Computed values

formula	symmetry	theory	remark	formation energy [eV atom⁻¹]
monoclinic Ba-Al compound Ba₂Al	C2/m	MS-B86bl	doubtful: it includes the strain energy of another functional's geometry	-0.11
Ca2Sc2Sb2P	I4/mmm	HSE06	doubtful: it includes the strain energy of another functional's geometry	-1.19